First-principles data

[DFT-HSE06] ordered Si0.25Ge0.75O2 (#18): cell volume per atom = 15 Å^3/atom
[BEEF-vdW] LaTlI, neutral iodine on the thallium site in a sheet, 24-atom cell, from the pure elements (remark: doubtful: it includes the strain energy of another functional's geometry): energy of formation = 0.1 eV